ordered ZnSe0.5S0.5 (space group #156) was studied in DFT (r2SCAN), where its G-modulus equals 32.0 GPa, its E equals 83.5 GPa, its Poisson's ratio equals 0.30, its calculated density equals 4.75 g/cm3, its hydrostatic bulk modulus equals 70.7 GPa and its A^U equals 0.23.
ScAu3 (space group #59) was studied in DFT (r2SCAN), where its G-modulus equals 40.3 GPa, its E equals 110 GPa, its Poisson's ratio equals 0.36, its calculated density equals 14.7 g/cm3, its hydrostatic bulk modulus equals 133 GPa and its A^U equals 0.45.